AgLaO2 [P6_3/mmc, #194]
functional: r2SCAN
calculated density: 5.95 g/cm³
crystal binding energy relative to isolated atoms: 5.49 eV/atom